Calculations on the isolated neutral F–Xe diatomic system (lowest electronic state found, head-on collision, by centre-of-mass energy) with scalar-relativistic CCSD(T) (remark: not checked against measurements) yield a closest-approach distance at 1000 eV of 0.492 Å and a closest-approach distance at 3000 eV of 0.324 Å. Calculations on an isolated pair of neutral Ne and Ca atoms (lowest electronic state found, head-on collision, by centre-of-mass energy) with scalar-relativistic LDA (remark: not checked against measurements) yield a closest-approach distance at 1 eV of 1.887 Å, a closest-approach distance at 3 eV of 1.647 Å, a closest-approach distance at 10 eV of 1.384 Å, a closest-approach distance at 30 eV of 1.121 Å, a closest-approach distance at 100 eV of 0.810 Å and a closest-approach distance at 300 eV of 0.591 Å. Calculations on an isolated pair of neutral Ni and Tl atoms (lowest electronic state found, head-on collision, by centre-of-mass energy) with scalar-relativistic MP2 (remark: not checked against measurements; lacks spin-orbit coupling, which matters here) yield a closest-approach distance at 30 eV of 1.393 Å and a closest-approach distance at 100 eV of 1.138 Å. Calculations on the isolated neutral Mg–Ca diatomic system (lowest electronic state found, head-on collision, by centre-of-mass energy) with scalar-relativistic r2SCAN (remark: not checked against measurements) yield a closest-approach distance at 1 eV of 2.551 Å, a closest-approach distance at 3 eV of 2.101 Å, a closest-approach distance at 10 eV of 1.579 Å, a closest-approach distance at 30 eV of 1.246 Å, a closest-approach distance at 100 eV of 0.910 Å and a closest-approach distance at 300 eV of 0.628 Å. Calculations on the isolated neutral C–Se diatomic system (lowest electronic state found, head-on collision, by centre-of-mass energy) with scalar-relativistic Hartree-Fock (remark: not checked against measurements) yield a closest-approach distance at 1000 eV of 0.3765 Å and a closest-approach distance at 3000 eV of 0.2299 Å. Calculations on an isolated pair of neutral La atoms (lowest electronic state found, head-on collision, by centre-of-mass energy) with scalar-relativistic ωB97M-V (remark: not checked against measurements) yield a closest-approach distance at 1000 eV of 0.747 Å and a closest-approach distance at 3000 eV of 0.538 Å. With scalar-relativistic CCSD(T), we obtain for the isolated neutral Sr–Te diatomic system (lowest electronic state found, head-on collision, by centre-of-mass energy) (remark: not checked against measurements) a closest-approach distance at 1 eV of 2.213 Å, a closest-approach distance at 3 eV of 2.104 Å, a closest-approach distance at 10 eV of 1.881 Å, a closest-approach distance at 30 eV of 1.586 Å, a closest-approach distance at 100 eV of 1.250 Å and a closest-approach distance at 300 eV of 0.957 Å. With scalar-relativistic r2SCAN, we obtain for a neutral Co atom interacting with a second neutral Co atom in vacuum (lowest electronic state found, head-on collision, by centre-of-mass energy) (remark: not checked against measurements) a closest-approach distance at 1000 eV of 0.520 Å and a closest-approach distance at 3000 eV of 0.3694 Å. With scalar-relativistic Hartree-Fock, we obtain for the isolated neutral Se–Lu diatomic system (lowest electronic state found, head-on collision, by centre-of-mass energy) (remark: not checked against measurements) a closest-approach distance at 1000 eV of 0.669 Å and a closest-approach distance at 3000 eV of 0.4924 Å. Calculations on the isolated neutral C–Co diatomic system (lowest electronic state found, head-on collision, by centre-of-mass energy) with scalar-relativistic LDA (remark: not checked against measurements) yield a closest-approach distance at 1 eV of 1.110 Å, a closest-approach distance at 3 eV of 1.075 Å, a closest-approach distance at 10 eV of 0.988 Å, a closest-approach distance at 30 eV of 0.856 Å, a closest-approach distance at 100 eV of 0.681 Å and a closest-approach distance at 300 eV of 0.519 Å. With scalar-relativistic LDA, we obtain for the isolated neutral In–Ir diatomic system (lowest electronic state found, head-on collision, by centre-of-mass energy) (remark: not checked against measurements) a closest-approach distance at 300 eV of 0.990 Å, a closest-approach distance at 1000 eV of 0.746 Å and a closest-approach distance at 3000 eV of 0.551 Å. With scalar-relativistic Hartree-Fock, we obtain for the isolated neutral Kr–Re diatomic system (lowest electronic state found, head-on collision, by centre-of-mass energy) (remark: not checked against measurements; lacks spin-orbit coupling, which matters here) a closest-approach distance at 1 eV of 2.761 Å, a closest-approach distance at 3 eV of 2.262 Å, a closest-approach distance at 10 eV of 1.842 Å, a closest-approach distance at 30 eV of 1.522 Å and a closest-approach distance at 100 eV of 1.201 Å. With scalar-relativistic PBE0, we obtain for the isolated neutral Ne–Bi diatomic system (lowest electronic state found, head-on collision, by centre-of-mass energy) (remark: not checked against measurements) a closest-approach distance at 300 eV of 0.776 Å, a closest-approach distance at 1000 eV of 0.543 Å and a closest-approach distance at 3000 eV of 0.3708 Å. Calculations on the isolated neutral Hf–Au diatomic system (lowest electronic state found, head-on collision, by centre-of-mass energy) with scalar-relativistic PBE0 (remark: not checked against measurements; lacks spin-orbit coupling, which matters here) yield a closest-approach distance at 1 eV of 1.958 Å, a closest-approach distance at 3 eV of 1.875 Å, a closest-approach distance at 10 eV of 1.705 Å, a closest-approach distance at 30 eV of 1.491 Å and a closest-approach distance at 100 eV of 1.230 Å. With scalar-relativistic ωB97M-V, we obtain for the isolated neutral Cd–Xe diatomic system (lowest electronic state found, head-on collision, by centre-of-mass energy) (remark: not checked against measurements) a closest-approach distance at 1000 eV of 0.734 Å and a closest-approach distance at 3000 eV of 0.529 Å. Calculations on the isolated neutral Kr–Nb diatomic system (lowest electronic state found, head-on collision, by centre-of-mass energy) with scalar-relativistic Hartree-Fock (remark: not checked against measurements) yield a closest-approach distance at 1000 eV of 0.637 Å and a closest-approach distance at 3000 eV of 0.4583 Å. With scalar-relativistic LDA, we obtain for the isolated neutral Rh–W diatomic system (lowest electronic state found, head-on collision, by centre-of-mass energy) (remark: not checked against measurements; lacks spin-orbit coupling, which matters here) a closest-approach distance at 1 eV of 1.632 Å, a closest-approach distance at 3 eV of 1.594 Å, a closest-approach distance at 10 eV of 1.503 Å, a closest-approach distance at 30 eV of 1.360 Å and a closest-approach distance at 100 eV of 1.153 Å. With scalar-relativistic CCSD(T), we obtain for the isolated neutral N–Ag diatomic system (lowest electronic state found, head-on collision, by centre-of-mass energy) (remark: not checked against measurements) a closest-approach distance at 1 eV of 1.606 Å, a closest-approach distance at 3 eV of 1.488 Å, a closest-approach distance at 10 eV of 1.293 Å, a closest-approach distance at 30 eV of 1.080 Å, a closest-approach distance at 100 eV of 0.836 Å and a closest-approach distance at 300 eV of 0.637 Å. Calculations on the isolated neutral K–Hg diatomic system (lowest electronic state found, head-on collision, by centre-of-mass energy) with scalar-relativistic CCSD(T) (remark: not checked against measurements) yield a closest-approach distance at 1000 eV of 0.633 Å and a closest-approach distance at 3000 eV of 0.4445 Å. With scalar-relativistic LDA, we obtain for the isolated neutral As–Pt diatomic system (lowest electronic state found, head-on collision, by centre-of-mass energy) (remark: not checked against measurements; lacks spin-orbit coupling, which matters here) a closest-approach distance at 1 eV of 1.681 Å, a closest-approach distance at 3 eV of 1.638 Å, a closest-approach distance at 10 eV of 1.530 Å, a closest-approach distance at 30 eV of 1.368 Å and a closest-approach distance at 100 eV of 1.142 Å. With scalar-relativistic MP2, we obtain for the isolated neutral B–Re diatomic system (lowest electronic state found, head-on collision, by centre-of-mass energy) (remark: not checked against measurements) a closest-approach distance at 1000 eV of 0.4167 Å and a closest-approach distance at 3000 eV of 0.2723 Å. With scalar-relativistic CCSD(T), we obtain for the isolated neutral Al–Ca diatomic system (lowest electronic state found, head-on collision, by centre-of-mass energy) (remark: not checked against measurements) a closest-approach distance at 1 eV of 2.337 Å, a closest-approach distance at 3 eV of 2.018 Å, a closest-approach distance at 10 eV of 1.597 Å, a closest-approach distance at 30 eV of 1.256 Å, a closest-approach distance at 100 eV of 0.942 Å and a closest-approach distance at 300 eV of 0.647 Å. With scalar-relativistic CCSD(T), we obtain for an isolated pair of neutral He and Br atoms (lowest electronic state found, head-on collision, by centre-of-mass energy) (remark: not checked against measurements) a closest-approach distance at 1000 eV of 0.237 Å and a closest-approach distance at 3000 eV of 0.1356 Å. With scalar-relativistic LDA, we obtain for the isolated neutral H–Al diatomic system (lowest electronic state found, head-on collision, by centre-of-mass energy) (remark: not checked against measurements) a closest-approach distance at 1000 eV of 0.1048 Å.